Simulation summary

optPBE-vdW run on CoPtSe4 [P2/m, monoclinic], two-dimensional crystal, 3 layers finished: calculated E_gap = 0.00 eV